{"formula": "ThPuP2", "sg": "R-3m", "xc": "DFT (r2SCAN)", "mean Th Bader volume [Å³]": 22.4, "mean Pu Bader volume [Å³]": 21.2, "mean P Bader volume [Å³]": 27.2}
{"formula": "monoclinic Ga3InSr3", "sg": "C2/m, No. 12", "xc": "DFT (r2SCAN)", "mean Sr Bader volume [Å³]": 22.5, "mean In Bader volume [Å³]": 31.8, "mean Ga Bader volume [Å³]": 34.9}
{"formula": "tetragonal PdCr2V3", "sg": "P4/mmm, No. 123", "xc": "DFT (r2SCAN)", "mean V Bader volume [Å³]": 11.3, "mean Cr Bader volume [Å³]": 13.8, "mean Pd Bader volume [Å³]": 18.7}
{"formula": "rhombohedral Pd3Mg4", "sg": "R-3, No. 148", "xc": "DFT (r2SCAN)", "mean Mg Bader volume [Å³]": 6.0, "mean Pd Bader volume [Å³]": 30.2}
{"formula": "orthorhombic Ga4Rh2LaCa", "sg": "Amm2, No. 38", "xc": "DFT (r2SCAN)", "mean Ca Bader volume [Å³]": 13.8, "mean La Bader volume [Å³]": 22.1, "mean Rh Bader volume [Å³]": 22.0, "mean Ga Bader volume [Å³]": 19.1}
{"formula": "Cs2TlYBr6", "sg": "P21/c", "xc": "r2SCAN+rVV10", "mean Cs Bader volume [Å³]": 40.1, "mean Tl Bader volume [Å³]": 31.5, "mean Y Bader volume [Å³]": 14.7, "mean Br Bader volume [Å³]": 42.7}
{"formula": "hexagonal Al3CuMg3Si2", "sg": "P-62m, No. 189", "xc": "DFT (r2SCAN)", "mean Mg Bader volume [Å³]": 6.1, "mean Cu Bader volume [Å³]": 29.0, "mean Al Bader volume [Å³]": 11.2, "mean Si Bader volume [Å³]": 35.1}
{"formula": "orthorhombic In5Au4Sr2", "sg": "Immm, No. 71", "xc": "DFT (r2SCAN)", "mean Sr Bader volume [Å³]": 19.6, "mean Au Bader volume [Å³]": 26.2, "mean In Bader volume [Å³]": 24.6}
{"formula": "monoclinic La2I5", "sg": "P21/m, No. 11", "xc": "r2SCAN+rVV10", "mean La Bader volume [Å³]": 25.0, "mean I Bader volume [Å³]": 45.3}
{"formula": "tetragonal Ga2CuNiLi4", "sg": "P-4m2, No. 115", "xc": "DFT (r2SCAN)", "mean Li Bader volume [Å³]": 3.3, "mean Ni Bader volume [Å³]": 20.8, "mean Cu Bader volume [Å³]": 21.5, "mean Ga Bader volume [Å³]": 23.4}
{"formula": "IF7", "sg": "Aea2", "xc": "r2SCAN+rVV10", "mean I Bader volume [Å³]": 7.4, "mean F Bader volume [Å³]": 14.6}
{"formula": "orthorhombic Mn3Mo3B4", "sg": "Amm2, No. 38", "xc": "DFT (r2SCAN)", "mean Mo Bader volume [Å³]": 12.6, "mean Mn Bader volume [Å³]": 9.9, "mean B Bader volume [Å³]": 8.8}
{"formula": "tetragonal Eu2Ba2Sb2O", "sg": "I4/mmm, No. 139", "xc": "r2SCAN+rVV10", "mean Ba Bader volume [Å³]": 30.4, "mean Eu Bader volume [Å³]": 20.5, "mean Sb Bader volume [Å³]": 51.6, "mean O Bader volume [Å³]": 15.5}
{"formula": "C12H12FNO3", "sg": "P-1", "xc": "r2SCAN+rVV10", "mean C Bader volume [Å³]": 9.2, "mean H Bader volume [Å³]": 6.0, "mean O Bader volume [Å³]": 15.5, "mean N Bader volume [Å³]": 12.9, "mean F Bader volume [Å³]": 16.2}
{"formula": "cubic Al2IrRh", "sg": "Fm-3m, No. 225", "xc": "DFT (r2SCAN)", "mean Rh Bader volume [Å³]": 19.6, "mean Ir Bader volume [Å³]": 24.7, "mean Al Bader volume [Å³]": 4.5}
{"formula": "triclinic C3H4KN9O3", "sg": "P-1, No. 2", "xc": "r2SCAN+rVV10", "mean K Bader volume [Å³]": 20.4, "mean C Bader volume [Å³]": 6.6, "mean O Bader volume [Å³]": 17.4, "mean N Bader volume [Å³]": 12.3, "mean H Bader volume [Å³]": 3.5}
{"formula": "rhombohedral GdSiO", "sg": "R-3m, No. 166", "xc": "DFT (r2SCAN)", "mean Gd Bader volume [Å³]": 15.9, "mean Si Bader volume [Å³]": 23.1, "mean O Bader volume [Å³]": 14.5}
{"formula": "triclinic C13H17NO3SSe2", "sg": "P-1, No. 2", "xc": "r2SCAN+rVV10", "mean C Bader volume [Å³]": 9.3, "mean H Bader volume [Å³]": 5.9, "mean O Bader volume [Å³]": 16.5, "mean N Bader volume [Å³]": 13.3, "mean Se Bader volume [Å³]": 31.7, "mean S Bader volume [Å³]": 5.6}
{"formula": "alpha-PbGe4O9", "xc": "DFT (r2SCAN)", "mean Pb Bader volume [Å³]": 23.2, "mean Ge Bader volume [Å³]": 7.0, "mean O Bader volume [Å³]": 14.2}
{"formula": "AsTe", "sg": "C2", "xc": "r2SCAN+rVV10", "mean As Bader volume [Å³]": 25.3, "mean Te Bader volume [Å³]": 38.7}
{"formula": "orthorhombic GeB3", "sg": "Imma, No. 74", "xc": "DFT (r2SCAN)", "mean Ge Bader volume [Å³]": 18.1, "mean B Bader volume [Å³]": 8.2}
{"formula": "orthorhombic Al2Ag3Yb", "sg": "Cmmm, No. 65", "xc": "DFT (r2SCAN)", "mean Yb Bader volume [Å³]": 17.5, "mean Ag Bader volume [Å³]": 22.7, "mean Al Bader volume [Å³]": 14.8}
{"formula": "monoclinic SiS2", "sg": "C2, No. 5", "xc": "r2SCAN+rVV10", "mean Si Bader volume [Å³]": 5.9, "mean S Bader volume [Å³]": 32.4}
{"formula": "Ti2NiCu", "sg": "P4/mmm", "xc": "DFT (r2SCAN)", "mean Ti Bader volume [Å³]": 10.6, "mean Ni Bader volume [Å³]": 17.0, "mean Cu Bader volume [Å³]": 17.1}